Computed values

## SnSi3 [Cm], on the lattice of GeSi3
DFT-r2SCAN results
density of states within about 0.4 eV of the Fermi level: 0.148 states/eV per atom